{"compound": "PtH₄", "space_group": "No. 109", "system": "+2% biaxial strain in the (001) plane", "method": "PET-OMAD-S (machine-learned potential)", "V/N [Å^3/atom]": 7.9}